Compound  Symmetry  Case  Theory  Remark  Direction-averaged hole mass m_h (harmonic mean) [mₑ]
barium aluminum tantalate  #123  (001)-plane biaxial strain: -2%  r2SCAN meta-GGA  doubtful  1.361